## GeSbTe3 (#148), temperature: 600, bands: hse06, carriers: holes, doping: 19
strained cells' levels (r²SCAN, without spin-orbit coupling) results
deformation potential E_def of the valence band: 3.3 eV

## orthorhombic SiAs2, temperature: 300, bands: hse06, carriers: holes, doping: 19
strained cells' levels (r²SCAN, without spin-orbit coupling) results
deformation potential E_def of the valence band: 3.0 eV

## Nb2Au3Cu3Te8 (#160), temperature: 600, bands: hse06, carriers: holes, doping: 19
strained cells' levels (r²SCAN, without spin-orbit coupling) results
deformation potential E_def of the valence band: 1.3 eV

## Sn7BaS8 (#8), temperature: 600, bands: hse06, carriers: holes, doping: 19
strained cells' levels (r²SCAN, without spin-orbit coupling) results
deformation potential E_def of the valence band: 3.2 eV

## NaIn5Te8 (I-4m2), temperature: 600, bands: hse06, carriers: holes, doping: 19
strained cells' levels (r²SCAN, without spin-orbit coupling) results
deformation potential E_def of the valence band: 1.6 eV

## BaGe2P2 (P42mc), temperature: 300, bands: hse06, carriers: holes, doping: 19
strained cells' levels (r²SCAN, without spin-orbit coupling) results
deformation potential E_def of the valence band: 0.7 eV

## 2H-TaLiSe2 (#194), temperature: 300, bands: hse06, carriers: holes, doping: 19
strained cells' levels (r²SCAN, without spin-orbit coupling) results
deformation potential E_def of the valence band: 2.6 eV

## BN (#194), temperature: 300, bands: hse06, carriers: holes, doping: 19
strained cells' levels (r²SCAN, without spin-orbit coupling) results
deformation potential E_def of the valence band: 2.5 eV

## Ag2GeTe2Se (Cmc21), temperature: 600, bands: hse06, carriers: holes, doping: 19
strained cells' levels (r²SCAN, without spin-orbit coupling) results
deformation potential E_def of the valence band: 2.8 eV

## In4HgP4S (#160)
strained cells' levels (r²SCAN, without spin-orbit coupling) results
deformation potential E_def of the valence band: 2.1 eV

## InS (#58), temperature: 600, bands: hse06, carriers: holes, doping: 19
strained cells' levels (r²SCAN, without spin-orbit coupling) results
deformation potential E_def of the valence band: 1.2 eV